[r2SCAN] tetragonal Fe₂ErSi₂(101) slab (I4/mmm, #139), outermost layer Fe, subsurface Si: E_vac − EF = 4.4 eV